Calculated properties

At the r2SCAN+rVV10 level, monoclinic thallium gallium disulfide shows a rigidity modulus of 11 GPa and an elastic modulus of 31 GPa.
At the r2SCAN+rVV10 level, monoclinic Bi₃SbS₆ (P2₁/m) shows a rigidity modulus of 14.6 GPa and an elastic modulus of 39.3 GPa.
According to GGA-PBEsol, KBaMg2AgAs3 (P63mc) has a rigidity modulus of 19 GPa and an elastic modulus of 49 GPa.
At the GGA-PBEsol level, monoclinic Ti₂₃Te₁₀ (C2/m) shows a rigidity modulus of 51 GPa and an elastic modulus of 129 GPa.